Calculated properties

1. Sr6AgCu in P-31c, Pd substituting for Ag, 1 in 4: SOGGA density of states N(E) averaged over approximately E<sub>F</sub> ± 0.4 eV 0.909 states/eV per atom